formula; symmetry; functional; remark; formation energy [eV/atom]
Au₃Al₂GaTe₆; No. 8; MS2; doubtful: it includes the strain energy of another functional's geometry; -0.19
YbMn₂SbBi; No. 156; MACE-MPA-0 (machine-learned potential); -; -0.12
GdGaAl2O6; Cm; PBEsol; -; -2.69
MoReSn₂Te₈; No. 156; LDA; doubtful: it includes the strain energy of another functional's geometry; 0.04
InAlPAs; Pmn21; PBE; -; -0.39
Cu2CdSiSe4; I-4; PET-OMAD-S (machine-learned potential); -; -0.35
Ta₂S₅; No. 12; revPBE; doubtful: it includes the strain energy of another functional's geometry; -0.66
Ba₂RuCoO₆; No. 156; PBE+U; -; -2.19